Calculated properties

near-interface Si dangling bond with three C back-bonds at SiO2/4H-SiC(1-100), Δz = 0.4 Å into 4H-SiC from interface 2; HSE06 (remark: one site in one model; shallow levels aren't counted; a nearby site is lower; a lower state of another sort isn't counted); stable charge state at the VBM of 4H-SiC: 1 e; q(EF = EC), 4H-SiC: -1 e